First-principles data

orthorhombic GaAl₄Sb₅ (space group Imm2), (152) surface by r²SCAN+rVV10 -> surface energy γ 0.75 J/m^2
LiAg2SbSeS3 (space group P21/c) by DD-r²SCANH with spin-orbit coupling -> minimum direct energy gap less the fundamental gap with the dielectric-dependent hybrid DD-r²SCANH 0.04 eV
trigonal YIn₅N₆ (space group P31m), temperature: 300, grain: 50 by Boltzmann equation in PET-MAD, on a structure that the potential relaxed and DFT didn't -> mean phonon thermal conductivity κph at 300 K and 50 nm grain size from the Boltzmann transport equation with a machine-learned interatomic potential 14.95 W m⁻¹ K⁻¹
cubic PbBi₂Si₃O₉(TeO₃) (space group P2₁3) by r2SCAN -> formation energy from the elements -2.10 eV per atom
tetragonal AuIn₅Te₈ (space group P-42m), temperature: 300 by Boltzmann equation in r²SCAN+rVV10 -> r2SCAN BTE lattice thermal conductivity at 300 K, averaged over x, y and z 0.73 W m⁻¹ K⁻¹, lattice thermal conductivity along the least conductive direction at 300 K (BTE, r2SCAN) 0.41 W m⁻¹ K⁻¹, ratio of κL in the most conductive direction to that in the least conductive at 300 K (Boltzmann transport, r²SCAN) 2.20, r2SCAN BTE mode-averaged phonon linewidth normalized by frequency at 300 K 3.60 %, fraction of the phonon thermal conductivity carried by interband tunneling at 300 K (r2SCAN BTE) 13.57 %
rhombohedral KNaLiAs (space group R3m), temperature: 300 by Boltzmann equation in PET-MAD, on a structure that the potential relaxed and DFT didn't -> average lattice thermal conductivity at 300 K from the Boltzmann transport equation with a machine-learned potential 1.61 W m⁻¹ K⁻¹, maximum directional lattice thermal conductivity κ_lat at T = 300 K (BTE with MLIP force constants) 2.00 W m⁻¹ K⁻¹, lattice thermal conductivity along the least conductive direction at 300 K (BTE, machine-learned potential) 0.82 W m⁻¹ K⁻¹, highest-to-lowest directional ratio of lattice thermal conductivity κl at 300 K obtained by solving the BTE with a machine learning potential (MLP) 2.44, mean phonon thermal conductivity κph at 300 K for isotopically pure material (Boltzmann transport, machine-learned force field) 1.62 W m⁻¹ K⁻¹, MLIP-BTE average phonon linewidth normalized by frequency at 300 K 3.93 %
tetragonal ThRhPd₂ (space group P4/mmm) by r²SCAN+rVV10 -> magnetic moment 0.00 μ_B/atom
monoclinic Li₃LaAt₆ (space group C2/m) by r²SCAN+rVV10 -> mass density 6.35 g/cm³, decomposition energy ΔEd (compound minus competing phases) 28 meV atom⁻¹
rhombohedral NaGe₂As₂ (space group R-3m) by r²SCAN+rVV10 -> magnetic moment 0.00 μ_B/atom
monoclinic SrLa₄Pb₂GeBi (space group C2/m), (20-1) surface by r2SCAN -> surface energy γ 0.87 J/m^2
rhombohedral Sr₂MgCdSn₄O₁₂ (space group R3), (0001) surface by r2SCAN -> surface energy γ 0.78 J/m^2
hexagonal Mn₂Os₃C (space group P-6m2) by r2SCAN -> bulk modulus B0 235 GPa
orthorhombic GaGe₈As (space group Imm2), (010) surface by r2SCAN -> surface energy γ 1.02 J/m^2
ZnBe3Te4 (space group I-42m) by HSE06 -> computed direct gap Eg^dir 2.73 eV
hexagonal Mg₃HfNi₈Ga₄ (space group P-6m2) by r2SCAN -> formation energy from the elements -0.36 eV per atom
cubic LiCuS (space group F-43m), temperature: 300 by Boltzmann equation in r²SCAN+D4 -> r2SCAN BTE mode-averaged phonon linewidth normalized by frequency at 300 K 10.38 %